{"compound": "hexagonal Al₅C₃N", "space_group": "P6₃mc", "method": "GGA-PBE", "hole mass (harmonic mean over directions) [m_e]": 0.905}
{"compound": "trigonal ZrSiGe₂", "space_group": "P3m1", "method": "PET-OMAD-S (machine-learned potential)", "lowest optical phonon at the zone centre (negative if imaginary) [cm⁻¹]": -29.42}
{"compound": "tetragonal GeBiGaSe₄", "space_group": "I4̄m2", "method": "PET-OMat-S (machine-learned potential)", "volume [Å³/atom]": 25}
{"compound": "Ni2InSb", "space_group": "Pmn21", "method": "RPBE", "density of states within about 0.2 eV of the Fermi level [states/eV per atom]": 0.462}
{"compound": "MgZr2N3Br", "space_group": "P4/mmm", "method": "optB86b-vdW", "calculated band gap [eV]": 0.0}
{"compound": "tetragonal MnFeNi₆", "space_group": "P4/mmm", "method": "GGA-PBEsol", "net moment [μB/atom]": 1.2}
{"compound": "tetragonal Sr₂ZrRuO₆", "space_group": "I4/m", "system": "+1% uniaxial strain parallel to [100]", "method": "DFT-LDA", "net moment [μB/atom]": 0.2}
{"compound": "tetragonal ZrMnC", "space_group": "I4̄m2", "method": "GGA-PBEsol", "net moment [μB/atom]": 0.6}